Calculated properties

| Compound | Symmetry | Theory | E$_{form}$ [eV per atom] |
|---|---|---|---|
| HfSi$_{6}$C$_{2}$Ge$_{5}$ | R3m, No. 160 | r²SCAN | 0.14 |